DFT results

At the r²SCAN+U level, PdCoAg2F6 in P-1, triclinic shows an electron effective mass at 19° from the b axis of 3.1 m_0, an electron effective mass along an axis tilted 18 degrees from [10−1] of 6.3 m_0 and an electron effective mass along an axis tilted 21 degrees from [1−11] of 31 m_0. According to r2SCAN meta-GGA, TlCuTcF6 in P312 has an electron mass m* in the basal (ab) plane of 14 m_0. According to r²SCAN+rVV10, PdCu2TlCl8 in P-1, triclinic has an electron effective mass along an axis tilted 16 degrees from [110] of 6.5 m_0, an electron effective mass along an axis tilted 9 degrees from [1−10] of 14 m_0 and an electron effective mass along a direction 3° from the reciprocal axis c* of 45 m_0. According to r2SCAN meta-GGA, FePS in P21/c, monoclinic has a me* (30° from a*) of 1.1 m_0, a me* (30° from [001]) of 2.9 m_0 and an effective electron mass in the b direction of 3.7 m_0.